Computed values

Calculations on BaRaSe2 in Pmmm (3 + 3 superlattice) with r²SCAN yield a mean distance from Ba to its 6 nearest neighbours of 3.349 Å.